Q: What does DFT (r2SCAN) give for Sr2NiNbO6(110) [Fm-3m, cubic]?
A: The surface formation energy is 1.36 J m⁻².

Q: What does DFT (r2SCAN) give for TiMnSn4(10-10) [P6222, hexagonal]?
A: The surface formation energy is 0.82 J m⁻².

Q: What does DFT (r2SCAN) give for Pd15Cu4Cd(001) [P4/mmm, tetragonal]?
A: The surface formation energy is 1.46 J m⁻².

Q: What does r²SCAN+rVV10 give for ordered NdMg0.5Zn0.5AsO(102) [P-4m2, tetragonal]?
A: The surface formation energy is 0.93 J m⁻².

Q: What does DFT (r2SCAN) give for osmium digermanide(111) [C2/m, monoclinic]?
A: The surface formation energy is 1.46 J m⁻².

Task: estimate the DFT (r2SCAN) result for HgTi3N2(20-21) [P63/mmc, hexagonal].
Answer: surface formation energy 1.77 J m⁻²

Task: estimate the r²SCAN+rVV10 result for Sm4AlSe2(012) [Cmcm, orthorhombic].
Answer: surface formation energy 1.02 J m⁻²

Q: What does r²SCAN+rVV10 give for the (010) surface of Cu2CdSiS4 [Pmn21]?
A: The surface formation energy is 0.39 J m⁻².